V<sub>2</sub>(SO<sub>4</sub>)<sub>3</sub> in R-3, No. 148 by r2SCAN+U -> density 2.94 g/cm3, E<sub>hull</sub> (compound itself excluded from the hull) -73 meV atom⁻¹
BaAu<sub>4</sub>Ga<sub>4</sub> in I4/m, No. 87 by DFT (r2SCAN) -> density 10.35 g/cm3, E<sub>hull</sub> (compound itself excluded from the hull) -1 meV atom⁻¹, cohesive energy 3.48 eV per atom, N(E<sub>F</sub>) 0.18 per eV per atom
SrSnTeO<sub>6</sub> in P312, No. 149 by DFT (r2SCAN) -> density 5.43 g/cm3, E<sub>hull</sub> (compound itself excluded from the hull) -28 meV atom⁻¹, cohesive energy 4.67 eV per atom
DyBrF<sub>2</sub> in R-3m, No. 166 by HSE06+D3 -> density 6.88 g/cm3, E<sub>hull</sub> (compound itself excluded from the hull) 8 meV atom⁻¹
MgZr<sub>8</sub> in Cmcm, No. 63 by DFT (r2SCAN) -> density 5.99 g/cm3, E<sub>hull</sub> (compound itself excluded from the hull) 32 meV atom⁻¹, cohesive energy 5.22 eV per atom, N(E<sub>F</sub>) 0.70 per eV per atom
NaCl-type PaAs by DFT (r2SCAN) -> density 10.52 g/cm3, E<sub>hull</sub> (compound itself excluded from the hull) -166 meV atom⁻¹, cohesive energy 5.83 eV per atom, N(E<sub>F</sub>) 0.82 per eV per atom
NiAsO3 in P1 by r2SCAN+U -> density 5.02 g/cm3, E<sub>hull</sub> (compound itself excluded from the hull) 55 meV atom⁻¹
Ba<sub>3</sub>Au<sub>2</sub>O in Cmcm, No. 63 by r2SCAN+rVV10 -> density 7.39 g/cm3, E<sub>hull</sub> (compound itself excluded from the hull) 67 meV atom⁻¹, cohesive energy 4.24 eV per atom, N(E<sub>F</sub>) 0.51 per eV per atom
SrMn<sub>2</sub>P<sub>2</sub> in P-3m1, No. 164 by DFT (r2SCAN) -> density 4.07 g/cm3, cohesive energy 3.98 eV per atom
ZnTiNb<sub>2</sub>O<sub>8</sub> in P2, No. 3 by DFT (r2SCAN) -> density 5.35 g/cm3, E<sub>hull</sub> (compound itself excluded from the hull) 23 meV atom⁻¹, cohesive energy 6.28 eV per atom
TiWCu in P4/nmm, No. 129 by DFT (r2SCAN) -> density 11.21 g/cm3, E<sub>hull</sub> (compound itself excluded from the hull) -8 meV atom⁻¹, cohesive energy 5.64 eV per atom, N(E<sub>F</sub>) 0.51 per eV per atom
Mg<sub>2</sub>Rh<sub>3</sub>Al in P-3m1, No. 164 by DFT (r2SCAN) -> density 7.56 g/cm3, E<sub>hull</sub> (compound itself excluded from the hull) 1 meV atom⁻¹, cohesive energy 4.64 eV per atom, N(E<sub>F</sub>) 0.36 per eV per atom
BeAl<sub>2</sub>SiN<sub>4</sub> in Pmn2<sub>1</sub>, No. 31 by DFT (r2SCAN) -> density 3.25 g/cm3, E<sub>hull</sub> (compound itself excluded from the hull) 26 meV atom⁻¹, cohesive energy 5.84 eV per atom
YZr2Sn in Cmcm by DFT (r2SCAN) -> density 6.29 g/cm3, E<sub>hull</sub> (compound itself excluded from the hull) -12 meV atom⁻¹, cohesive energy 5.23 eV per atom, N(E<sub>F</sub>) 0.48 per eV per atom
Pb<sub>5</sub>V<sub>3</sub>O<sub>12</sub> in P6<sub>3</sub>/m, No. 176 by DFT (r2SCAN) -> density 7.03 g/cm3, E<sub>hull</sub> (compound itself excluded from the hull) 22 meV atom⁻¹, cohesive energy 5.11 eV per atom
Hg<sub>2</sub>SiF<sub>5</sub> in P2<sub>1</sub>/m, No. 11 by r2SCAN+rVV10 -> density 6.73 g/cm3, E<sub>hull</sub> (compound itself excluded from the hull) 56 meV atom⁻¹, cohesive energy 3.80 eV per atom, N(E<sub>F</sub>) 0.05 per eV per atom
ordered Mg<sub>0.6</sub>Hg<sub>0.4</sub>Se in I-4m2, No. 119 by r2SCAN+rVV10 -> density 5.31 g/cm3, E<sub>hull</sub> (compound itself excluded from the hull) 32 meV atom⁻¹, cohesive energy 3.00 eV per atom
CeIr<sub>2</sub>Ge<sub>2</sub> in P4/nmm, No. 129 by DFT (r2SCAN) -> density 12.20 g/cm3, E<sub>hull</sub> (compound itself excluded from the hull) -74 meV atom⁻¹, cohesive energy 6.05 eV per atom, N(E<sub>F</sub>) 0.68 per eV per atom
GeO<sub>2</sub> in Fdd2, No. 43 by DFT (r2SCAN) -> density 3.79 g/cm3, E<sub>hull</sub> (compound itself excluded from the hull) 128 meV atom⁻¹, cohesive energy 4.88 eV per atom [expt.: GeO2 (phase not stated): cohesive energy = 5.01 eV per atom (heats of formation); GeO2 (α): density = 6.239 g/cm³]
Ba<sub>3</sub>Nb<sub>4</sub>O<sub>12</sub> in Im-3m, No. 229 by hybrid DFT (HSE06) -> density 6.18 g/cm3, E<sub>hull</sub> (compound itself excluded from the hull) 25 meV atom⁻¹
Sc<sub>2</sub>AlB<sub>6</sub> in Pbam, No. 55 by DFT (r2SCAN) -> density 3.53 g/cm3, E<sub>hull</sub> (compound itself excluded from the hull) -35 meV atom⁻¹, cohesive energy 6.11 eV per atom, N(E<sub>F</sub>) 0.16 per eV per atom
Ba<sub>4</sub>Nb<sub>2</sub>O<sub>9</sub> in P6<sub>3</sub>/m, No. 176 by DFT (r2SCAN) -> density 5.49 g/cm3, cohesive energy 6.25 eV per atom
NdNiBr in P-3m1, No. 164 by r2SCAN+rVV10 -> density 6.19 g/cm3, E<sub>hull</sub> (compound itself excluded from the hull) 13 meV atom⁻¹
Ag<sub>2</sub>MgGeO<sub>4</sub> in Pmn2<sub>1</sub>, No. 31 by DFT (r2SCAN) -> density 5.71 g/cm3, E<sub>hull</sub> (compound itself excluded from the hull) 53 meV atom⁻¹, cohesive energy 4.31 eV per atom